1. AsSe2 in P21/c: r2SCAN+rVV10 formation energy -0.1 eV/atom
2. In₂₇BiAs₂₆ (indium bismuth arsenide) in F4̄3m: HSEsol formation energy -0.3 eV/atom